When neutral nitrogen on the carbon site in Hf3C2N (#164) (54 atoms per supercell) is calculated with optB88-vdW, the density of states within about 0.4 eV of the Fermi level is 0.169 states/eV per atom.

When InSbTe2S (#8) is calculated with r²SCAN+D3(BJ) (remark: doubtful: the gap is so narrow that the bands may be inverted), the hole mass (harmonic mean over directions) is 0.546 m_e.

When the (311) face of BaBi3 (#221) (9.1-Å-thick slab) is calculated with r²SCAN (remark: doubtful), the density of states within about 0.2 eV of the Fermi level is 0.393 states/eV per atom.

We ran r²SCAN on Sb substituting for Sc in ScTaN2 (P63/mmc) (1 in 8) (remark: doubtful: it includes the strain energy of another functional's geometry) and found that its substitution energy is 8.46 eV.

We ran GGA-PBEsol on RaCoO6At (#149) and found that its volume is 15.5 Å³/atom.

When Ta3MoAs3P (#8) is calculated with r²SCAN, the formation energy is -0.63 eV/atom.

We ran r²SCAN on the (100) surface of Ga3AlP3As (Pmm2) (9.7 Å film) and found that its calculated band gap is 1.16 eV.

When the (100) face of CoNi2Au3Sn6 (#12) (12.7-Å-thick slab) is calculated with HSE, the density of states within about 0.2 eV of the Fermi level is 0.434 states/eV per atom.